First-principles data

monoclinic LaVOSe2 (space group C2/m) | DFT-r2SCAN | field gradient Vzz (La) 11.3 ×10²¹ V/m² | field gradient's asymmetry (La) 0.14 | quadrupole coupling size (La) 56.3 MHz | highest NQR line (La) 12.0 MHz | field gradient Vzz (O) -2.08 ×10²¹ V/m² | field gradient's asymmetry (O) 0.57